DFT results

Q: What does PBE give for a neutral Ta vacancy in ZrTaC2 (P4/mmm) (32-atom cell, from the pure elements)?
A: The E_form is 5.62 eV.

Q: What does PBE+D3(BJ) give for a two-dimensional structure of PtS₂ (#164) (1 monolayer)?
A: The formation energy per atom is -0.34 eV/atom.

Task: estimate the PBE result for ordered Ga₀.₅Al₀.₅N(11-20) surface (#156) (t_film = 9.4 Å).
Answer: electron affinity (EA) 3.43 eV

Q: What does PET-MAD-S 1.6 (machine-learned potential) give for 4H-Ge(0001) surface (hydrogen-terminated film, 6.6 Å thick)?
A: The surface energy γ relative to the bulk crystal and gas-phase H₂ is 0.338 J m⁻².

Q: What does PBE give for silicon-site zinc in epsilon-CoSi (on 1 of 16 sublattice sites) (remark: doubtful: the moment doesn't fit the electron count, so bands are partly filled on this k-mesh)?
A: The total spin moment per cell is 0.517 Bohr magnetons and the maximum spin magnetic moment on a single atom is 0.051 Bohr magnetons.

Q: What does HSE06 give for the (11-20) surface of AgInAsI (R3m) (8.6 Å film)?
A: The computed VBM–CBM gap is 2.11 eV.

Q: What does r²SCAN give for Mg3ZnCd2O6 (Pm)?
A: The excess enthalpy over a mechanical mixture of Pm MgZnO₂ and Pm MgCdO₂ is 0.820 meV per atom.

Task: estimate the MACE-MPA-0 (machine-learned potential) result for ordered K₂Zn₁.₅Cd₀.₅O₃ (#1).
Answer: transverse sound velocity vt of the polycrystalline aggregate 2.460 km/s and θD from the mean sound velocity 321.4 K